First-principles data

r2SCAN+D3(BJ) run on tetragonal LaVO4 (I41/amd), gold replacing vanadium (Au_{V}), 1/6 substitution finished: substitution energy = 12.72 eV
r²SCAN run on HP2-SiS2 (P21/c), Cr substituting for Si (site 2 of 3), 1 in 12 (remark: doubtful: it includes the strain energy of another functional's geometry) finished: substitution energy = 0.96 eV
r²SCAN run on chalcopyrite CuInTe2, silicon replacing indium (SiIn), 1/8 substitution finished: substitution energy = 2.03 eV
WC run on InGaSSe (P2/m), cadmium replacing indium (CdIn), 1/8 substitution (remark: doubtful: it includes the strain energy of another functional's geometry) finished: substitution energy = 0.83 eV
r²SCAN run on ordered Cd0.25Zn0.75Te (R3m), indium replacing cadmium (InCd), 1/4 substitution finished: substitution energy = 1.17 eV
PET-OMat-S (machine-learned potential) run on Ta2Co (I4/mcm), Ge substituting for Ta, 1 in 16 finished: substitution energy = 0.66 eV
GGA-PBEsol run on ilmenite-type MgTiO3, sodium replacing titanium (NaTi), 1/8 substitution finished: substitution energy = 11.17 eV
r²SCAN run on Cu4InSb (F-43m), Cd substituting for Sb, 1 in 4 (remark: doubtful) finished: substitution energy = -0.88 eV